Computed values

## hydroxylated hexagonal La2O3(0001), with 10.0 OH per nm², surface O atom (bonded to 3 La, and to Si of the adsorbate; 0.1 Å below the adsorbate-free surface's top heavy atom) beside reacted SiMe3Cl (split into C3H9Si (on O) and Cl (on La)), coverage 0.83 per nm²
r2SCAN ΔSCF on r2SCAN+rVV10 geometries results
remark: its lab check passed, but had no case like this; one of several forms of this termination; the surface is metastable, as it has a lower form; other products may be lower; a little less sure, as it converged slowly
O 1s binding energy (referenced to the vacuum level of the adsorbate-free surface, calibrated to one measured line): 533.77 eV

## bare Pt(111), O atom (in OH; bonded to H, and to 2 Pt of the surface; donating an H bond to O) of reacted H2O2 (split into 2 × OH (on Pt)), coverage 0.94 per nm²
PBEsol ΔSCF on r2SCAN+rVV10 geometries results
remark: other products may be lower
O 1s core-level binding energy (CLBE, Fermi-level reference, aligned to one measured peak): 530.07 eV

## α-cristobalite SiO2(101) with 4.9 single silanols per nm², surface O atom (bonded to Si, and to V of the adsorbate; 0.4 Å below the adsorbate-free surface's top heavy atom) beside the adsorbed product of the step O-VO(OiPr)2* + H → O-VO(OiPr)(OCMe2)* + H2 (earlier: VO(OiPr)3 binds at O-H and loses OiPr as iPrOH), coverage 0.61 per nm²
r2SCAN ΔSCF on r2SCAN+rVV10 geometries results
remark: its lab check passed, but had no case like this; the product may have lower forms
O 1s binding energy (referenced to the vacuum level of the adsorbate-free surface, calibrated to one measured line): 536.06 eV
O 1s binding energy shift relative to the substrate peak: -1.91 eV
initial-state component of the O 1s binding energy shift with respect to the substrate line: -1.25 eV
screening component of the substrate-referenced oxygen 1s binding-energy shift: -0.66 eV

## uncovered (111) face of aluminum, O atom (in CO; bonded to C; O-C 1.21 Å) of the adsorbed product of the step Co(C5H5)(CO)* → Co(C5H5)* + CO* (earlier: CoCp(CO)2 dissociates at its bond to CO), surface coverage 0.91 nm⁻²
PBEsol ΔSCF on r2SCAN+rVV10 geometries results
remark: its lab check passed, but had no case like this; the product may have lower forms
O 1s core-level binding energy (CLBE, Fermi-level reference, aligned to one measured peak): 530.35 eV

## hydroxylated wurtzite ZnO(10-10), with 3.0 terminal OH, 3.0 bridging OH and 3.0 H2O per nm², surface O atom (bonded to H and Zn, and to Zr of the adsorbate; donating an H bond to O; level with the adsorbate-free surface's top heavy atom; one of 2 alike) beside the adsorbed product of the step O-H* + ZrCl4 → O-ZrCl3* + HCl, coverage 0.75 per nm²
HSE06 ΔSCF on r2SCAN+rVV10 geometries results
remark: its lab check passed, but had no case like this; the product may have lower forms
O 1s binding energy (referenced to the vacuum level of the adsorbate-free surface, calibrated to one measured line): 535.97 eV
O 1s binding energy shift relative to the substrate peak: 1.02 eV

## amorphous HfO2 with 6.7 OH per nm², O atom (in a molecule with no bond to the surface; bonded to H and S; donating an H bond to O) of intact adsorbed MeSO3H, coverage 0.84 per nm²
HSE06 ΔSCF on r2SCAN+rVV10 geometries results
remark: its lab check passed, but had no case like this; one small patch, and a learned potential made the glass; at best metastable, as a reacted form is lower
O 1s binding energy (referenced to the vacuum level of the adsorbate-free surface, calibrated to one measured line): 537.71 eV
O 1s binding energy shift relative to the substrate peak: 3.36 eV

## amorphous Al₂O₃ bearing 7.2 OH groups per square nanometer, O atom (bonded to C and Si, and to Al of the surface) of intact adsorbed Si(OEt)4, surface coverage 0.45 nm⁻²
HSE06 ΔSCF on r2SCAN+rVV10 geometries results
remark: its lab check passed, but had no case like this; one small patch, and a learned potential made the glass; the surface is metastable, as it has a lower form
O 1s binding energy (referenced to the vacuum level of the adsorbate-free surface, calibrated to one measured line): 538.60 eV
O 1s binding energy shift relative to the substrate peak: 2.61 eV

## pristine bixbyite-type In₂O₃(111), surface O atom (bonded to H and 3 In; 0.1 Å above the adsorbate-free surface's top heavy atom) beside reacted HF (split into F (on In) and H (on O)), surface coverage 0.56 nm⁻²
HSE06 ΔSCF on r2SCAN+rVV10 geometries results
remark: its lab check passed, but had no case like this; other products may be lower
O 1s binding energy (referenced to the vacuum level of the adsorbate-free surface, calibrated to one measured line): 537.06 eV
O 1s binding energy shift relative to the substrate peak: 2.16 eV

## uncovered (110) face of tungsten, O atom (in C5H7O2; bonded to C, and to 2 W of the surface) of the adsorbed product of the step Cu(acac)2 → Cu(acac)* + acac*, surface coverage 0.88 nm⁻²
RPBE ΔSCF on r2SCAN+rVV10 geometries results
remark: its lab check passed, but had no case like this; the product may have lower forms
O 1s core-level binding energy (CLBE, Fermi-level reference, aligned to one measured peak): 531.67 eV

## amorphous InGaZnO₄ bearing 6.9 OH groups per square nanometer, O atom (in C3H10NOSn; bonded to H and Sn, and to Ga of the surface) of the adsorbed product of the step O-SnMe(NMe2)2* + H2O → O-SnMe(NMe2)(OH)* + HNMe2 (earlier: SnMe(NMe2)3 binds at O-H and loses NMe2 as HNMe2), surface coverage 0.86 nm⁻²
r2SCAN ΔSCF on r2SCAN+rVV10 geometries results
remark: its lab check passed, but had no case like this; one small patch, and a learned potential made the glass; the surface is metastable, as it has a lower form; the product may have lower forms
O 1s binding energy (referenced to the vacuum level of the adsorbate-free surface, calibrated to one measured line): 536.41 eV
O 1s binding energy shift relative to the substrate peak: 1.86 eV
initial-state component of the O 1s binding energy shift with respect to the substrate line: 0.84 eV
screening component of the substrate-referenced oxygen 1s binding-energy shift: 1.02 eV

## bare silicon (111) in the adatom and rest-atom (2×2) reconstruction, O atom (bonded to H and C, and to Si of the surface) of intact adsorbed EtOH, surface coverage 0.65 nm⁻²
PBEsol ΔSCF on r2SCAN+rVV10 geometries results
remark: the real surface's full reconstruction is left out
O 1s binding energy (referenced to the vacuum level of the adsorbate-free surface, calibrated to one measured line): 539.48 eV

## uncovered (111) face of copper, O atom (bonded to C and Si; one of 2 alike) of intact adsorbed SiPh(OMe)3, surface coverage 0.67 nm⁻²
RPBE ΔSCF on r2SCAN+rVV10 geometries results
remark: its lab check passed, but had no case like this; the hole is probably overscreened in this small cell; a charge-transfer final state, so the main line may lie higher
O 1s core-level binding energy (CLBE, Fermi-level reference, aligned to one measured peak): 533.10 eV

## bare β-Ga2O3(010), O atom (bonded to H and C, and to Ga of the surface; donating an H bond to O) of intact adsorbed EtOH, coverage 0.73 per nm²
r2SCAN ΔSCF on r2SCAN+rVV10 geometries results
remark: its lab check passed, but had no case like this; the surface is metastable, as it has a lower form
O 1s binding energy (referenced to the vacuum level of the adsorbate-free surface, calibrated to one measured line): 538.75 eV
O 1s binding energy shift relative to the substrate peak: 2.41 eV
initial-state component of the O 1s binding energy shift with respect to the substrate line: 1.50 eV
screening component of the substrate-referenced oxygen 1s binding-energy shift: 0.91 eV

## pristine GaN (101̄0) facet, O atom (bonded to O, and to N of the surface) of intact adsorbed O3, surface coverage 1.01 nm⁻²
HSE06 ΔSCF on r2SCAN+rVV10 geometries results
remark: its lab check passed, but had no case like this; at best metastable, as a reacted form is lower; less sure, as electrons probably drifted into a level that the hole pulls down
O 1s binding energy (referenced to the vacuum level of the adsorbate-free surface, calibrated to one measured line): 538.04 eV

## hydroxylated rutile SnO₂(110) slab, 4.7 terminal OH and 4.7 μ-OH per nm², surface O atom (bonded to Sn, and to Sn of the adsorbate; 0.1 Å above the adsorbate-free surface's top heavy atom) beside the adsorbed product of the step O-H* + O-Sn(NMe2)3* → (O)2Sn(NMe2)2* + HNMe2 (earlier: Sn(NMe2)4 binds at O-H and loses NMe2 as HNMe2), surface coverage 0.78 nm⁻²
PBEsol ΔSCF on r2SCAN+rVV10 geometries results
remark: its lab check passed, but had no case like this; the product may have lower forms
O 1s binding energy (referenced to the vacuum level of the adsorbate-free surface, calibrated to one measured line): 535.56 eV
O 1s binding energy shift relative to the substrate peak: -0.38 eV

## m-HfO₂(001) with TiN(111) top and bottom electrodes, O atom (bonded to 3 Hf at 2.01 to 2.12 Å; 2.4 Å from the defect's centre; 3.2 Å into the monoclinic HfO2(001) from the electrode's outer plane) at interstitial H (0.9 Å outside the electrode's outer plane) in a stack
LAK ΔSCF on r2SCAN geometries results
remark: atoms' shifts narrowly missed their lab check; one small model of the interface; the oxide's binding energies are probably too high
O 1s XPS peak position in binding energy (EF = 0, calibrated to one measured peak): 531.26 eV

## bare m-ZrO₂(1̄11) surface, surface O atom (bonded to 2 Zr, and to Br of the adsorbate; 0.1 Å above the adsorbate-free surface's top heavy atom) beside reacted Br2 (split into Br (on Zr) and Br (on O and Zr)), surface coverage 0.75 nm⁻²
PBEsol ΔSCF on r2SCAN+rVV10 geometries results
remark: its lab check passed, but had no case like this; other products may be lower
O 1s binding energy (referenced to the vacuum level of the adsorbate-free surface, calibrated to one measured line): 536.30 eV
O 1s binding energy shift relative to the substrate peak: 0.96 eV

## TiN(001)/a-SiO₂/TiN(001) (+1.7 O/nm²), added O atom (bonded to 6 Ti at 2.15 to 2.27 Å; 4.2 Å into the electrode from the electrode's outer plane) at O on N's site (4.2 Å into the electrode from the electrode's outer plane) in a stack
LAK ΔSCF on r2SCAN geometries results
remark: atoms' shifts narrowly missed their lab check; one small model of the interface
O 1s XPS peak position in binding energy (EF = 0, calibrated to one measured peak): 531.54 eV

## Ru(0001), with a quarter layer of O in hcp hollows (2×2), O atom (bonded to C and Hf; one of 2 alike) of intact adsorbed Hf(OtBu)4, coverage 0.57 per nm²
RPBE ΔSCF on r2SCAN+rVV10 geometries results
remark: its lab check passed, but had no case like this; a bond of the surface opens
O 1s core-level binding energy (CLBE, Fermi-level reference, aligned to one measured peak): 530.48 eV